monoclinic ZrO2 in P21/c, no. 14, C–H complex (C_O–H_i), lowest-energy structure taken separately for each charge / HSE06 (remark: not checked against measurements) / trace of the relaxation volume tensor for q = -1, EF at the VBM: 6.6 Å3 / relaxation volume for q = -1, EF at the CBM: 7.2 Å3 / linear strain dependence of the formation energy under in-plane biaxial tension on (001), defect charge -1, Fermi level pinned at the valence band edge: -135 meV/% / slope of defect formation energy vs. tensile strain, uniaxial stress along [100], charge -1, Fermi level at the valence band edge: -65 meV/%
single gas-phase pair of neutral V and Pb atoms, energies in the center-of-mass system, collision at zero impact parameter, lowest state found / scalar-relativistic Hartree-Fock (remark: not checked against measurements; lacks spin-orbit coupling, which matters here) / minimum interatomic separation R_min in a collision at 1 eV: 2.267 Å / minimum interatomic separation R_min in a collision at 3 eV: 2.096 Å / minimum interatomic separation R_min in a collision at 10 eV: 1.790 Å / minimum interatomic separation R_min in a collision at 30 eV: 1.493 Å / minimum interatomic separation R_min in a collision at 100 eV: 1.175 Å
hexagonal GaN, Li–H complex (Li_Ga–H_i), total magnetic moment 2 μB for q = +1 and 1 μB for q = 0 / HISS + one-dimensional multiphonon theory with HSE06 coupling (remark: such values missed their lab check badly, and real capture can be far faster) / direct MPE hole capture cross section at 300 K (initial charge 0): 9.2e-15 cm²
Ta2 cluster on defective freestanding 1L-MoS2, with 1 of every 16 top-face S atoms missing, no reaction with the surface / PBEsol (remark: the same calculation in r2SCAN+rVV10 missed its lab check; only one of the forms has an atom in the vacancy; rests on an intact structure that is metastable against reacting with the surface; the program warned about an electronic state; the flat form isn't level) / energy of the heaped or upright form less the flat-lying form: 4.57 eV
bare GaAs(110) surface, reaction Be (adatom) + Ga (top layer) → Be (top layer) + Ga (adatom) (an adatom's exchange into the top layer), A = 1.35 nm² per surface cell / transition-state theory on ωB97M-V//r2SCAN+rVV10 (remark: not checked against measurements) / log₁₀ of the first-order rate constant for barrier crossing at 400 °C, in s⁻¹: 9.8 / log₁₀ of the first-order rate constant for barrier crossing at 550 °C, in s⁻¹: 10.3 / log₁₀ of the first-order rate constant for barrier crossing at 700 °C, in s⁻¹: 10.7
Σ3 (110) twist grain boundary in diamond-cubic Si / r²SCAN / distance from the center of the largest interstitial hole to the nearest nucleus: 2.67 Å
the reaction CH3CH2CH2* → CH3CH2CH* + H* on Si-terminated TiSi(210) (axes b < c < a) / r2SCAN+rVV10//rev-vdW-DF2 (remark: not checked against measurements) / reaction energy with each species adsorbed separately: -0.25 eV
bare (100) face of TiN, N atom (bonded to 3 C, and to Ti of the surface) of intact adsorbed NEt3, coverage 0.86 × 10¹⁴ cm⁻² / RPBE ΔSCF on r2SCAN+rVV10 geometries (remark: its lab check passed, but had no case like this; the hole is probably overscreened in this small cell) / binding energy of the N 1s photoemission line (zero at the Fermi level, calibrated using one measured line): 400.93 eV / EB(N 1s) − EB(substrate N 1s): 3.71 eV
m-HfO2(-111) chlorinated to 9.2 Cl per nm², reaction Hf* + 4 Cl* + 3 HBr(g) → Hf vacancy + HfClBr3(g) + 3 HCl(g) at a top Hf atom (originally bonded to 4 O and 3 Cl), surface area of 1.31 nm² per cell / HSE06-D3(BJ)//r2SCAN+rVV10 (remark: r2SCAN+rVV10 missed its lab check on which materials etch; includes the strain of a crowded layer; may include a rearrangement of the surface) / overall reaction energy per atom removed: 1.81 eV
clean tungsten (110) surface, MoOF4 adsorbed on a full inhibitor layer of (dimethylamino)trimethylsilane (bound by SiMe3(NMe2) → SiC5H14N* + ½ H2; 2.0 per nm²), less one molecule per cell,, A = 1.48 nm² per cell / transition-state theory on r2SCAN+rVV10 (remark: not checked against measurements; with estimated vibrations) / activation energy for molecular desorption from the Arrhenius equation at 400 °C: 4.64 eV / log10 A (s⁻¹), molecular desorption, 400 °C: 18.5 / log10 k_des (k_des in s⁻¹) for desorption of the intact molecule at 250 °C: -26.3 / log10 k_des (k_des in s⁻¹) for desorption of the intact molecule at 400 °C: -16.3 / log10 k_des (k_des in s⁻¹) for desorption of the intact molecule at 550 °C: -9.9
amorphous SiO2 with 4.1×10¹⁴ OH/cm², reaction O-H* + SiMe3(NC4H8) → O-SiMe2(NC4H8)* + CH4 (first ligand exchange), A = 1.45 nm² per surface cell / ωB97M-V//r2SCAN+rVV10 with a CCSD(T) cluster correction (remark: not checked against measurements; one patch of a glass that a learned potential made; the reference surface relaxed to a lower form) / E_ads of the unreacted molecule (negative = bound): -1.10 eV / reaction energy from separated reactants to separated products: -1.84 eV / E(adsorbed products) − E(separated reactants), before desorption: -1.97 eV / desorption energy E_des (gaseous product): 0.13 eV
gas-phase reaction Mo(NMe2)6 → MoH(NMe2)5 + MeN=CH2 / transition-state theory on ωB97M-V (remark: not checked against measurements) / base-10 logarithm of the high-pressure limiting rate constant (in s⁻¹) at 200 °C: -11.8 / base-10 logarithm of the high-pressure limiting rate constant (in s⁻¹) at 300 °C: -7.4 / base-10 logarithm of the high-pressure limiting rate constant (in s⁻¹) at 400 °C: -4.3
wurtzite-type GaN with zinc substituted on 8.33% and silicon on 8.33% of the cation sites, (0001) layer biaxially strained by +2%, one quasi-random Ga40Zn4Si4N48 structure, one polar domain / r²SCAN (remark: the same calculation in r2SCAN+rVV10 missed its lab check) / clamped-film piezoelectric coefficient d33,f along the film normal: 2.64 pm/V
amorphous-phase InGaZnO4, O atom (bonded to 3 In and 1 Ga; 3.34 Å from the defect) at interstitial H (charge +1; as a hydroxyl; nearest metals Ga at 2.3 Å, In at 2.7 Å, In at 2.8 Å, Ga at 2.8 Å and In at 3.0 Å) / r²SCAN (remark: not checked against measurements; a learned potential made the glass; without the cell's charged background, about 0.2 eV higher per unit of positive charge; with the core hole its sign may differ) / O 1s binding energy shift without final-state effects, relative to the O average in the defect-free film: 0.80 eV / initial-state O 1s core-level binding energy shift relative to the same atom in the defect-free structure: 0.11 eV
C in Fd-3m, no. 227, substitutional Cl impurity (Cl_C), charge +1, spin 1, about C2v symmetry, nucleus: C with 4 C at 1.52 to 1.54 Å, 3.65 Å from the atom with the most spin, mean of 4 alike / PBEsol on HSE06 geometries / isotropic ¹³C hyperfine coupling constant: 7.99 MHz / axial component b of the carbon-13 hyperfine tensor (A∥ = a + 2b): 0.74 MHz / spin-up minus spin-down electron count in the atom's Voronoi cell: 0.012 electrons
interstitial H in amorphous In-Zn-O with an In/Zn atomic ratio of 5/1, realization no. 5 of the 174-atom cell / DD-PBE0 + transition-state theory with r2SCAN prefactors (remark: a learned potential made the glass; the activation energy is too high, to judge by measurements) / Arrhenius activation energy of the defect diffusivity (q = +1, 100–400 °C): 1.35 eV / common logarithm of the pre-exponential diffusion constant D₀ in cm² s⁻¹, charge state +1, 100 to 400 °C: -0.4
one Cu atom on a free-standing 1H-WSe2 sheet with an isolated W vacancy / r2SCAN+rVV10 (remark: this method missed its lab check) / maximum binding energy over all sites, relative to the free atom (positive = bound): 5.07 eV / saddle-point energy for permeation relative to the free atom: -4.90 eV / energy at the most stable site relative to bulk Cu: -0.94 eV / saddle-point energy for Cu permeation through the sheet, relative to bulk Cu: -0.77 eV / ΔE_min (ref. adatom on pristine sheet): -3.75 eV / ETS for penetration vs. adatom on the pristine sheet: -3.58 eV
an O vacancy holding one H in amorphous Ga2O3, mean over sites / HISS (remark: a learned potential made the glass; not checked against measurements) / (+/−) CTL below the CBM: 0.30 eV / EC − ε(+1/-1) after any downhill hop in each charge state: 0.24 eV
single gas-phase pair of neutral Co and Nb atoms, energies in the center-of-mass system, collision at zero impact parameter, lowest state found / scalar-relativistic Hartree-Fock (remark: not checked against measurements) / minimum interatomic separation R_min in a collision at 3000 eV: 0.4176 Å
gas-phase reaction [Mo(OEt)5]2 → 2 Mo(OEt)5 / a collision-limit estimate on PBE0-D3(BJ) (remark: not checked against measurements; a ground state's spin is unsure) / log10(k∞,max/s⁻¹) at 200 °C: 10.0 / log10(k∞,max/s⁻¹) at 300 °C: 12.0
V_O in a-Ga-Zn-O (Ga:Zn = 2:1), realization no. 7 of the 168-atom cell / DD-PBE0 + transition-state theory with r2SCAN prefactors (remark: a learned potential made the glass; not checked against measurements; corrected for the glass's own relaxation) / Arrhenius activation energy of the defect diffusivity (q = +2, 100–400 °C): 1.88 eV / common logarithm of the pre-exponential diffusion constant D₀ in cm² s⁻¹, charge state +2, 100 to 400 °C: -1.5
product complex in the InCl2 + SiH3Cl abstraction channel of the gas-phase InCl3 + SiH3 reaction, spin-1/2 state / PW6B95-D3(BJ)//ωB97X-D3(BJ) (remark: not checked against measurements) / enthalpy minus the summed enthalpies of the isolated reactants, all at 298 K: -129.9 kJ/mol
gaseous GaFBr, name: bromofluorogallium / binary-encounter-Bethe (BEB) theory on Hartree-Fock orbitals with an ωB97M-V threshold (remark: not checked against measurements) / Maxwellian electron-impact ionization rate coefficient at Te = 2 eV: 1.9e-16 m³/s / Maxwellian electron-impact ionization rate coefficient at Te = 3 eV: 1.6e-15 m³/s / Maxwellian electron-impact ionization rate coefficient at Te = 5 eV: 1e-14 m³/s / Maxwellian electron-impact ionization rate coefficient at Te = 10 eV: 5.3e-14 m³/s
bare Ru(0001), reaction HfCp(NMe2)3 → Hf(C5H5)(NMe2)2* + NMe2* (HfCp(NMe2)3 = (cyclopentadienyl)tris(dimethylamido)hafnium) at a full inhibitor layer of trimethoxy(propyl)silane (bound by Si(nPr)(OMe)3 → SiC6H15O3* + ½ H2; 1.9 per nm²), 1.57 nm² cell / optB88-vdW//r2SCAN+rVV10 (remark: not checked against measurements; the inhibitors move aside, over an unknown barrier) / ETS − E(separated reactants): 1.90 eV / surface reaction barrier starting from the adsorbed state: 2.87 eV / ETS(inhibited) − ETS(uninhibited), each at its best site: 3.60 eV
CoGa3 in P42/mnm, r2SCAN structure / PBEsol / ⟨vF⟩: 4.15 ×10⁵ m/s
the bcc W(110) / about 10 Å of melt-quenched W2C / bcc W(110) junction, the lowest in energy of 3 small samples, listed from the bottom up, close-packed rows parallel / LAK + Landauer transport (remark: the same calculation in r2SCAN missed its lab check on sharp joins of pure metals; a learned potential made the glass; the film has reacted with the leads) / resistance–area product (RA): 3.33 fΩ m² / mean reflection coefficient for electrons: 70.0 % / areal Landauer conductance: 0.2103 ×10¹⁵ S/m²
Cl substituting for Al at the Σ9 (221)[1-10] symmetric tilt grain boundary in CsCl-type NiAl, Γ = 1/0.74 atoms/nm² / PBEsol (remark: not checked against measurements; the cut leaves faces that lie above the crystal's plain ones) / Rice-Wang strengthening energy per solute atom (positive = strengthening, negative = embrittling), solute in its most stable site on either fracture surface: -3.67 eV
orthorhombic WO2 / RPBE//rev-vdW-DF2 (remark: not checked against measurements) / harmonic-phonon reaction enthalpy for formation from solid W and O2 gas (298 K, 1 bar): -1.698 eV/atom
wurtzite Al0.75Sc0.25N alloyed with In at 16.7% of the cation sites, zero pressure, one Al28Sc12In8N48 SQS, single-domain state / HSE06 (remark: not checked against measurements) / second-order elastic constant C11: 302 GPa / second-order elastic constant C12: 138 GPa / second-order elastic constant C13: 123 GPa / second-order elastic constant C33: 247 GPa / second-order elastic constant C44: 91 GPa
Langmuir–Hinshelwood reaction of TaNF2* with H* yielding TaNF* and HF* on N-terminated epsilon-TaN(10-11) / rev-vdW-DF2 (remark: this method missed its lab check; the saddle is only one stage's, and another may be higher; freeing the products takes more than this barrier; DFT didn't follow the whole path; a reactant or product has no intact minimum) / E_act vs. separately adsorbed reactants: 3.11 eV
Cu2Al3 in P-3m1, 0.2 at.% excess Cu / r2SCAN + dilute-defect thermodynamics (remark: this method missed its lab check on diffusion in compounds; a lower path may exist) / apparent activation energy for diffusion parallel to c by the Cu vacancy mechanism at 300 °C, formation and migration energies combined: 2.46 eV / Arrhenius activation energy of Dc for the Al antisite-vacancy pair at 300 °C, including defect formation and migration: 3.64 eV / Arrhenius activation energy of Dc for the Cu antisite-vacancy pair at 300 °C, including defect formation and migration: 1.40 eV / effective activation energy for divacancy-mediated diffusion along the c axis at 300 °C (formation + migration): 1.56 eV / c-axis effective activation energy for diffusion mediated by Cu interstitials at 300 °C, E_f + Em: 2.21 eV
Al in Fm-3m, no. 225, bound vacancy–nitrogen pair, nitrogen uptake from gaseous N2 at a site bordered by 4 Al, counting the cost of creating the vacancy / r2SCAN+rVV10 on rescaled r2SCAN geometries (remark: not checked against measurements; a site further from the vacancy may bind it more) / E_sol (no ZPE): -0.08 eV / energy of solution corrected for zero-point vibrations using r2SCAN frequencies: -0.05 eV